First-principles data

gas-phase dissociation NHMe⁺ (rearranged) → NMe⁺ (rearranged) + H, parent molecule: methylaminyl radical | ωB97M-V//ωB97X-D3(BJ) (remark: not checked against measurements) | dissociation energy at 0 K 5.19 eV
gas-phase dissociation MoCpMe⁻ → MoMe⁻ + Cp | ωB97M-V//ωB97X-D3(BJ) (remark: not checked against measurements) | dissociation energy at 0 K 3.27 eV
gas-phase dissociation BMe(OEt)⁻ → BMe + OEt⁻ | ωB97M-V//ωB97X-D3(BJ) (remark: not checked against measurements) | dissociation energy at 0 K 3.16 eV
gas-phase dissociation GaH(OEt)⁺ → Ga(OEt)⁺ + H | ωB97M-V//ωB97X-D3(BJ) (remark: not checked against measurements) | dissociation energy at 0 K 2.92 eV
the gas-phase dissociation PtI⁻ → Pt⁻ + I | ωB97M-V//ωB97X-D3(BJ) (remark: not checked against measurements; unsure, as CCSD(T) disagrees; includes a large, rough spin-orbit shift) | dissociation energy at 0 K 2.83 eV
the gas-phase dissociation SiH2(C2H4)⁺ → SiH2 + C2H4⁺ | ωB97M-V//ωB97X-D3(BJ) (remark: not checked against measurements) | dissociation energy at 0 K 3.72 eV
bond cleavage in gaseous RuF(NH2)⁻ yielding Ru(NH2)⁻ and a neutral F atom | ωB97M-V//ωB97X-D3(BJ) (remark: not checked against measurements; a ground state's spin is unsure; spin-contaminated) | dissociation energy at 0 K 5.81 eV
SrH⁻ formation by gas-phase elimination of atomic H from SrH<sub>2</sub>⁻ | ωB97M-V//ωB97X-D3(BJ) (remark: not checked against measurements) | dissociation energy at 0 K 2.21 eV
gas-phase dissociation GaMe(NMe3)⁺ → Ga(NMe3)⁺ + CH3 | ωB97M-V//ωB97X-D3(BJ) (remark: not checked against measurements) | dissociation energy at 0 K 0.94 eV
the gas-phase dissociation ZnEt(OEt)⁻ → Zn(OEt)⁻ + C2H5 | ωB97M-V//ωB97X-D3(BJ) (remark: not checked against measurements; the ion is at best metastable) | dissociation energy at 0 K 1.13 eV
loss of O<sub>2</sub>CH from gas-phase Pd(O<sub>2</sub>CH)<sub>2</sub>⁺ to form Pd(O<sub>2</sub>CH)⁺ | ωB97M-V//ωB97X-D3(BJ) (remark: not checked against measurements) | dissociation energy at 0 K 2.24 eV
gas-phase dissociation TiEtCl⁻ (rearranged) → TiCl⁻ + C2H5 | ωB97M-V//ωB97X-D3(BJ) (remark: not checked against measurements; a ground state's spin is unsure) | dissociation energy at 0 K 2.05 eV
IrOCl⁺ → IrCl⁺ + O (gas phase) | ωB97M-V//ωB97X-D3(BJ) (remark: not checked against measurements; unsure, as CCSD(T) disagrees) | dissociation energy at 0 K 3.88 eV
gas-phase dissociation Li(Me-amd)⁺ → Li⁺ + Me-amd, Me-amd: N,N'-dimethylacetamidinato | ωB97M-V//ωB97X-D3(BJ) (remark: not checked against measurements) | dissociation energy at 0 K 2.63 eV
gas-phase dissociation SbCl2(OEt)⁺ → SbCl2⁺ + OEt | ωB97M-V//ωB97X-D3(BJ) (remark: not checked against measurements; a structure keeps a stray imaginary mode; the ion is at best metastable) | dissociation energy at 0 K 1.73 eV
gas-phase dissociation Mo(NtBu)2H⁻ → Mo(NtBu)2⁻ + H | ωB97M-V//ωB97X-D3(BJ) (remark: not checked against measurements; a ground state's spin is unsure) | dissociation energy at 0 K 3.14 eV